First-principles data

monoclinic WMoBa2O8 (P2/c), 2/2 superlattice / r²SCAN / electron effective mass: 2.47 m_0